The band of the O-H stretch of weakly hydrogen-bonded OH bonded to Si (the lower in wavenumber of 2 such; one mode per cell) at the reacting site before the step O-HfCl3* + O → O-HfOCl2* + Cl (earlier: HfCl4 binds at O-H and loses Cl as HCl) on alpha-cristobalite SiO$_{2}$ (101) surface carrying 4.9 × 10¹⁴ single silanols/cm² (computational cell 1.6 nm² in area) was studied in DFT (PBEsol) (remark: such values missed their lab check in r2SCAN+rVV10), where its harmonic wavenumber equals 3496 cm-1.